Computed values

We ran optB86b-vdW on ordered Si2.5Ge1.5C (space group Cm) (remark: doubtful: it includes the strain energy of another functional's geometry) and found that its formation energy from the elements is 0.17 eV per atom.

When ordered In0.75Ga0.25Sb0.25As0.75 (space group Amm2) (+2.4% biaxial strain in the (100) plane) is calculated with r2SCAN, the unit-cell edge length a is 4.269 Å, the cell parameter along the b axis is 8.841 Å, the c-axis lattice parameter is 12.53 Å, the ρ is 5.343 g cm⁻³, the average nearest-neighbor distance ⟨dNN⟩ is 2.610 Å and the minimum first-shell coordination distance d_min of In is 2.659 Å.

We ran PBEsol on TiPdPtIn (space group F-43m) and found that its min. optical phonon freq. at Γ (imag. as negative) is 63.48 1/cm.

When Nb2CSb (space group R-3m) is calculated with PBEsol, the min. optical phonon freq. at Γ (imag. as negative) is 91.48 1/cm, the phonon-limited in-plane resistivity ρab at room temperature is 33.66 μΩ-cm, the phonon-limited electrical resistivity ρc at room temperature is 37.87 μΩ-cm, the electron-phonon mass enhancement parameter λ is 0.803 and the electron mean free path at room temperature is 3.036 nm.

When Fr2WOCl5 (space group I4mm) (at 2 GPa) is calculated with PET-MAD-S 1.6 (machine-learned potential), the min. optical phonon freq. at Γ (imag. as negative) is 12.74 1/cm.

When Ga4AlAs2Bi3 (space group Imm2) is calculated with HSE06, the formation energy from the elements is -0.18 eV per atom.

When SbGa2Al3As6 (space group P3m1) is calculated with SOGGA, the formation energy from the elements is -0.15 eV per atom.

When Sr2Mn2OTe2F2 (space group I4/mmm) is calculated with r2SCAN, the computed minimum direct band gap is 1.503 eV.

We ran PBEsol on Cd4Al (space group Immm) (remark: doubtful) and found that its N(E) within ~0.2 eV of EF is 0.321 states/eV per atom.

We ran HSE06 on ordered Ge2.5Si1.5C (space group R3m) and found that its formation energy from the elements is 0.49 eV per atom.

When Cs2TeCl4I2 (space group I4/mmm) is calculated with r2SCAN, the conduction-band effective mass is 0.43 mₑ.

When RuPdNi2 (space group P4/mmm) is calculated with LDA, the N(E) within ~0.2 eV of EF is 1.647 states/eV per atom and the mean Fermi velocity ⟨vF⟩ is 2.700 10⁵ m/s.